Computed values

| Compound | Symmetry | Case | Functional | Remark | Energy of formation [eV] |
|---|---|---|---|---|---|
| Ag1 Ga2 Sc4 Zn1 | R-3m | neutral scandium monovacancy (8-fold site), 32-atom supercell, referenced to the pure elements | DFT (PBEsol) | - | 2.06 |
| Bi2 I1 O4 Yb1 | P4/mmm | neutral iodine-on-bismuth antisite defect, 32-atom supercell, referenced to the pure elements | HSE06 hybrid DFT | doubtful: it includes the strain energy of another functional's geometry | 2.15 |
| HfV8W3 | P3m1 | neutral W vacancy (next to 3 Hf, 12 V and 1 W), 36-atom cell, from the pure elements | PET-OMat-S (machine-learned potential) | - | 4.71 |
| C4 Hf1 Ta3 | I4/mmm | neutral hafnium monovacancy, 32-atom supercell, referenced to the pure elements | DFT (PBEsol) | - | 5.76 |
| Mg5ZnIn2 | C2/m | neutral Zn-on-In antisite, 32-atom cell, from the pure elements | DFT-LDA | doubtful: it includes the strain energy of another functional's geometry | 0.43 |
| Fe3 Pt1 | Pm-3n | neutral iron-on-platinum antisite defect, 32-atom supercell, Fe-rich conditions | DFT (PBEsol) | - | 0.25 |
| S3 Zr2 | C2/m | neutral zirconium monovacancy (site 1 of 3), 30-atom supercell, S-rich conditions | TM | doubtful: it includes the strain energy of another functional's geometry | -1.18 |
| La2 Mg1 Pd2 | P4/mbm | neutral oxygen at an interstitial site, 30-atom supercell, referenced to the pure elements | DFT (PBEsol) | - | -4.88 |
| N2 O6 Zn1 | Pa-3 | neutral oxygen monovacancy, 36-atom supercell, referenced to the pure elements | DFT-LDA | doubtful: it includes the strain energy of another functional's geometry | 1.90 |
| Co3 Ge8 Ni1 | C2 | neutral germanium self-interstitial, 36-atom supercell, referenced to the pure elements | HSE06 hybrid DFT | doubtful: it includes the strain energy of another functional's geometry | 2.77 |
| Ge6 Ni6 Zr1 | P-31m | neutral germanium monovacancy (site 2 of 3), 39-atom supercell, referenced to the pure elements | DFT-LDA | doubtful: it includes the strain energy of another functional's geometry | 1.92 |
| Hg5 S6 Zn1 | P3m1 | neutral sulfur monovacancy (site 2 of 6), 36-atom supercell, referenced to the pure elements | r2SCAN+D3(BJ)-ATM | - | 1.42 |